Q: What does DFT-r2SCAN give for cleavage on the (110) plane of CeO2 [Fm-3m] (fluorite-type structure, cut between atomic planes 1.92 Å apart, with Ce and O outermost on both sides) (remark: on a k-mesh that may miss the band edges)?
A: The calculated Eg (rigid opening δ = 0.15 Å) is 2.07 eV, the calculated Eg (rigid opening δ = 0.3 Å) is 1.95 eV, the calculated Eg (rigid opening δ = 0.45 Å) is 1.85 eV, the calculated Eg (rigid opening δ = 0.52 Å) is 1.82 eV, the calculated Eg (rigid opening δ = 0.6 Å) is 1.78 eV and the calculated Eg (rigid opening δ = 0.8 Å) is 1.70 eV.

Q: What does DFT-r2SCAN give for polar Pca2₁ HfO₂ with cation-site fractions of 6.25% Y and 6.25% Ta ((001) epitaxial film, biaxial strain of -2%, alloy modelled by one Hf₂₈Y₂Ta₂O₆₄ SQS, spatially uniform switching by oxygen transit through the metal planes, via Pbcm) (remark: not checked against measurements)?
A: The polarization switching barrier is 152.7 meV per formula unit, the ΔE between final and initial polarization states, E_final − E_initial, with dopants kept on their original sites is 0.2 meV per formula unit and the Ps = ΔP/2 along the c axis is 67.9 μC/cm2.

Q: What does PBEsol at r2SCAN's lattice give for N on O's site next to Si on Y's site in cubic Y2O3 [Ia-3] (charge +4, C1 symmetry)?
A: The mean separation of the defect's silicon atom from 3 neighbouring oxygen atoms is 1.648 Å and the mean separation of the defect's nitrogen atom from 2 neighbouring oxygen atoms is 1.461 Å.

Task: estimate the PW6B95-D3(BJ)//ωB97X-D3(BJ) result for the gas-phase ligand exchange MoHCl3 + BH3 → MoH2Cl2 + BH2Cl (remark: not checked against measurements).
Answer: heat of reaction ΔH at 298 K 43.4 kJ mol⁻¹

Task: estimate the r2SCAN-D4/SMD//B3LYP-D4 result for Si-Si bond cleavage in SiH(OH)₂-SiH₃ (a cluster model of silicon) by NH₂O⁻ in aqueous solution (extra explicit waters: 3, etchant: 1 M, mechanism: associative) (remark: this method missed its lab check).
Answer: ΔG(separated reactants → reactant complex) at 25 °C -31.9 kJ mol⁻¹, Gibbs free energy of the first transition state (Si-O bond formation) relative to the separated reactants at 25 °C 1.8 kJ mol⁻¹, ΔG of the first intermediate (adduct) vs. separated reactants at 25 °C -6.4 kJ mol⁻¹, Gibbs free energy of TS2 (Si–Si bond cleavage) relative to the separated reactants at 25 °C 9.9 kJ mol⁻¹, second-intermediate free energy referenced to the free reactants (bond broken, entering group bonded to the centre, 25 °C) -17.6 kJ mol⁻¹ and Gibbs free energy of TS3 (H transfer) relative to the separated reactants at 25 °C -24.3 kJ mol⁻¹

Task: estimate the DFT-HSE06 result for a N-on-B antisite defect in boron nitride [F-43m, #216] (charge -1, spin 1/2, about Cs symmetry, nucleus: B with 4 N at 1.51 to 1.59 Å, 1.51 Å from the atom with the most spin) (remark: in a test radical the isotropic part was over 25% off the all-electron value).
Answer: a_iso(¹¹B) -5.75 MHz and ¹¹B anisotropic hyperfine constant b (A∥ = a + 2b) 2.23 MHz

Task: estimate the RPBE result for Zn diffusion along the coincidence-site-lattice interface between Cu(111) and N-terminated WC-structured TaN(0001) (4:3 heterointerface supercell, azimuthal angle 30°, misfit strain of -0.6% and -0.6% accommodated in TaN) (remark: the same calculation in r2SCAN missed its lab check; an idealized interface).
Answer: segregation energy, E_seg, with respect to the most stable bulk site in Cu (negative for attraction) -0.06 eV

Q: What does DFT-r2SCAN give for a near-interface In vacancy at Al₂O₃ on cation-terminated In₀.₅Ga₀.₅As(001) (3.3 Å into the In0.5Ga0.5As from interface 2, the lower cation-terminated (001) face of In0.5Ga0.5As against Al2O3, at a site bonded to 4 As) (remark: one site in one model; the defect moves or rebonds away from this site; not converged with the cell's size; the same calculation in HSE06 missed its lab check)?
A: The U_eff = E(q+1) + E(q−1) − 2E(q) at q = +2 is -1.09 eV.

Task: estimate the DFT-HSE06 result for C on Al's site next to F on O's site in alpha-Al2O3 [R-3c] (charge +1, spin 1/2, about C1 symmetry, nucleus: C with 3 O at 1.39 to 1.40 Å, part of the defect and with the most spin).
Answer: smallest-magnitude principal component of the carbon-13 HFC tensor 305 MHz, intermediate-magnitude principal value of the ¹³C hyperfine tensor 306 MHz, ¹³C hyperfine tensor eigenvalue with the largest absolute value 546 MHz and core-polarization contribution to the ¹³C isotropic hyperfine coupling constant -87.8 MHz

Task: estimate the r2SCAN with half a core hole result for an O atom (neighbours Ga at 1.85 Å (which has 4 O), Ga at 1.88 Å (4 O), Ga at 1.89 Å (4 O)) in InGaZnO₄ (amorphous, quench rate = 3 K/ps) (defect-free, melt-quenched sample 5, broadened by 1 eV, energy scale aligned to the experimental peak of ZnO) (remark: such values missed their lab check; a learned potential made the glass).
Answer: O K-edge onset energy (σ = 0.25 Mb) 533.28 eV, O K-edge XAS centroid (528–548 eV) 539.39 eV and O K-edge absorption peak energy (single peak) 539.0 eV

Q: What does DFT-r2SCAN give for Mg substituting for Cu at the Σ5 (310)[001] symmetric tilt grain boundary in fcc Cu (one Mg atom per 0.20 nm² of boundary, pulled along its normal at 0 K with the lateral lattice held, 40-site bicrystal 3.6 Å across at its narrowest with boundaries 12 Å apart)?
A: The average of the two in-plane normal stresses at the normal-stress maximum, tension positive is 10.2 GPa and the shear stress on the boundary plane at the highest normal stress is 0.0 GPa.

Q: What does r2SCAN+rVV10//rev-vdW-DF2 give for the H-transfer step from adsorbed CH₃NCH₂ to the Pt(111) surface, CH₃NCH₂* → CH₂NCH₂* + H* (remark: not checked against measurements)?
A: The ΔrE for separately adsorbed species is -0.05 eV.